Calculations on N2O6I2 (C2) with r2SCAN+D4 yield a magnetic moment of 0.00 Bohr magnetons per atom.